{"formula": "bare Ta(110)", "case": "reaction NMe2* → MeN=CH2* + H* (ligand's decomposition on a metal; following HNMe2 → NMe2* + H), 1.23 nm² cell", "xc": "r2SCAN+rVV10", "remark": "the saddle may be that of another motion; the starting surface has a lower form", "qB(reacting N, TS) [e]": -1.28, "qB(reacting C, TS) [e]": 0.24, "qB(reacting H, TS) [e]": -0.12}
{"formula": "otherwise clean AlN(10-10)", "case": "reaction Zn(C2H5)2(g) + NH2* → NH(ZnC2H5)* + C2H6(g) (exchange with a surface group; the two bonds swap partners) at a surface Al atom, a neighbouring N bears H, 1.23 nm² cell", "xc": "r2SCAN+rVV10", "remark": "the saddle covers only a later part of the step; charges from the smooth valence density", "net charge on the reacting N atom from Bader analysis of the transition state [e]": -1.65, "net charge on the reacting H atom from Bader analysis of the transition state [e]": 0.32, "net charge on the reacting Zn atom from Bader analysis of the transition state [e]": 0.95, "net charge on the reacting C atom from Bader analysis of the transition state [e]": -0.43}
{"formula": "bare (001) surface of β-Mo2N", "case": "etch step *NH + HCl(g) → Cl (on 2 Mo) + *NH-H (HCl splitting its H-Cl bond; once the site has reacted with 1 HCl), 1.44 nm² slab cell", "xc": "r2SCAN+rVV10", "remark": "r2SCAN+rVV10's magnetism here may be an artefact; the saddle covers only a later part of the step; the surface is metastable, as it has a lower form", "Bader atomic charge of the reacting nitrogen atom in the transition-state structure [e]": -1.25, "Bader atomic charge of the reacting molybdenum atom in the transition-state structure [e]": 0.88, "Bader atomic charge of the reacting chlorine atom in the transition-state structure [e]": -0.65, "Bader atomic charge of the reacting hydrogen atom in the transition-state structure [e]": -0.07}